Computed values

With DFT-PBEsol, we obtain for cubic AlCuIrZr (P-43m) a calculated bandgap of 0.0 eV.
With r2SCAN+rVV10, we obtain for rhombohedral Pb₂Cs₂AsP (R3m) a CBM effective mass of 0.46 mₑ.
With DFT (r2SCAN), we obtain for triclinic Cu₂AgAlNi₁₂ (P-1) ((010) biaxial strain, ε∥ = +3%, ε⊥ = 0) an average nearest-neighbor distance ⟨dNN⟩ of 2.473 Å, a shortest Ag nearest-neighbour distance of 2.575 Å and a longest Ag bond length in the first coordination shell of 2.634 Å.
Calculations on Sc2MnIr2NiAl2 (P-4m2) with DFT (r2SCAN) (remark: doubtful) yield a K0 of 151 GPa.
With mBJ, we obtain for trigonal Mg₅ZnSe₄Te₂ (P3m1) a harmonic average of the effective mass of holes over crystal directions of 0.630 mₑ.
Calculations on rhombohedral InAlLa₂O₆ (R-3) with DFT-PBEsol yield a calculated minimum direct band gap of 4.269 eV.
With v2-sregTM, we obtain for VIrRhCo (Pmmm) (at 4 GPa) a calculated bandgap of 0.0 eV.
With DFT (r2SCAN), we obtain for orthorhombic SnGa₂Pd₃Sr₃ (Amm2) a density of states N(E) averaged over approximately EF ± 0.4 eV of 0.438 states/eV per atom.
Calculations on monoclinic HgZnCd₄Se₅Te (Cm) (ε_[001] = +1.5%, uniaxial) with DFT (r2SCAN) yield an E(ε) − E(0) of 0.784 meV/atom and a uniaxial stress (+ tensile, − compressive) of 0.614 GPa.
Calculations on tetragonal MgPb₄SeTe₄ (I4/mmm) with GFN1-xTB (tight binding) yield a second-order elastic constant C44 of 13.75 GPa, an isotropic Poisson ratio (VRH) of 0.289, a longitudinal sound velocity vl (polycrystalline) of 4.082 km/s, a S-wave velocity of the polycrystalline material of 2.225 km/s and an elastic Debye temperature θD of 241.8 K.
Calculations on Ba2CuO2F2 (I4/mmm) with SevenNet-l3i5 (machine-learned potential) yield an average volume per atom of 17 Å3/atom.
With HSE06+D3, we obtain for monoclinic C₁₄H₁₈Ag₂Cl₄N₂ (C2/m) (biaxially strained by +3% in the (001) plane) a unit-cell parameter a of 18.29 Å, a cell length b of 7.006 Å, a c lattice constant of 8.073 Å, a ρ of 1.961 g/cm^3, an average nearest-neighbor distance ⟨dNN⟩ of 1.303 Å and a shortest N nearest-neighbour distance of 1.346 Å.